{"formula": "C4H2N2Te4", "sg": "P2_1/c", "case": "at a pressure of 4.5 GPa", "xc": "SG4", "density of electronic states g(E) within roughly 0.4 eV on either side of the Fermi level [states/eV per atom]": 0.311}
{"formula": "SbSe2", "sg": "Pa-3", "xc": "mBEEF", "density of electronic states g(E) within roughly 0.4 eV on either side of the Fermi level [states/eV per atom]": 0.820}
{"formula": "Co4Ir4Si3Ge", "sg": "Pm", "xc": "HSE06", "density of electronic states g(E) within roughly 0.4 eV on either side of the Fermi level [states/eV per atom]": 0.241, "degree of spin polarisation around E_F [%]": -0.88, "maximum spin magnetic moment on a single atom [Bohr magnetons]": 1.976}
{"formula": "Mo2Nb2S7Se", "sg": "P3m1", "xc": "r2SCAN+rVV10", "density of electronic states g(E) within roughly 0.4 eV on either side of the Fermi level [states/eV per atom]": 0.359}